Calculations on ZnSeO4 (zinc selenate) in I41/a, #88 (uniaxial strain ε = +1.5% along [100]) with r2SCAN+D3(BJ) yield an energy at which optical absorption first reaches 10 per micrometre of 4.365 eV, a reflectance at 589 nm of 11.32 %, a refractive index at a wavelength of 589 nm of 2.014, an extinction coefficient at 589 nm of 0.000, a refractive index at a wavelength of 193 nm of 2.018 and an extinction coefficient at 193 nm of 0.547.

With HSE12s, we obtain for alpha-Sn in Fd-3m (+4.5% shear strain between [001] and [110]) a computed band gap of 0.00 eV. As measured, unstrained Sn (α (gray tin), Fd-3m) has a band gap of 0.0 eV (zero-gap).

Calculations on CsUO3Br in P21/m (+1% uniaxial strain along [010]) with DD-r2SCANH yield a computed min. direct gap of 4.954 eV.

With DFT-HSE06, we obtain for ordered Ba0.5Sr0.5Tl2Te2 in P2/m, #10 a computed band gap of 1.54 eV.

With DFT (LDA), we obtain for SiO2 (silica) in P212121, #19 (biaxially strained by +2% in the (010) plane) a computed band gap of 5.78 eV. Experimentally, unstrained SiO2 (α-quartz, P3121) has a band gap of 8.9 eV.

Calculations on AlSc6N7 in I4/mmm, #139 (external pressure of 4.5 GPa) with DFT-HSE06 yield a computed min. direct gap of 0.954 eV.

With MACE-MPA-0 (machine-learned potential), we obtain for Li2MoF6 in P312 a lowest optical-branch frequency at the BZ center (negative for an imaginary mode) of 114.5 1/cm.

With MACE-MPA-0 (machine-learned potential), we obtain for half-Heusler SnPtMg a compression modulus of 78 GPa.

Calculations on InWV in P3m1, #156 with MS-PBEl yield a computed band gap of 0.00 eV.

With rVV10, we obtain for C10H6Se2 in P-1, #2 (biaxially strained by -1% in the (001) plane) a computed min. direct gap of 2.157 eV.

Calculations on V6Pb2O in P-3m1 (on the lattice of Ti6Pb2O) with PBEsol+DMFT yield a largest paramagnetic-state d-shell local moment at long times of 0.463 μB, a largest instantaneous d-shell magnetic moment of 1.982 μB and a quasiparticle mass enhancement factor m*/m_b of 1.633.

Calculations on SnLa2MgO6 in R-3, #148 with SCAN yield a cell volume per atom of 12.8 Å³ per atom.

Calculations on Ag3Mn in Pm-3m, #221 (cell parameters taken from MnPt3) with WC yield a DOS within ~0.2 eV of E_F of 0.740 states/eV per atom, a Fermi velocity averaged over the Fermi surface of 3.716 10⁵ m/s, a spin polarisation in the vicinity of the Fermi level of -60.52 % and a largest atomic spin magnetic moment of 3.775 μB.

Calculations on Pt8Co3 in C2/m, #12 with DFT-PBEsol yield a formation energy from the elements of -0.05 eV per atom.

Calculations on ordered HgBeS1.5Te0.5 in P4mm, #99 with DFT-r2SCAN yield a formation energy from the elements of -0.23 eV per atom.

Calculations on Ir3NiSi2 in P-4m2 with DFT-r2SCAN yield a cell volume per atom of 14.2 Å³ per atom.